{"compound": "calcium magnesium nitride", "space_group": "#164", "method": "the RPA on formation and cohesion (on r2SCAN's orbitals)", "RPA atomization energy per atom [eV per atom]": 3.72, "RPA-calculated E_form [eV per atom]": -0.95}